According to hybrid DFT (HSE06), TiMnIr₂Br₁₂ (C2) (remark: doubtful: it includes the strain energy of another functional's geometry) has an energy relative to the composition-weighted average of TiIrBr₆ and MnIrBr₆ in their C2/c forms of -50.02 meV per atom.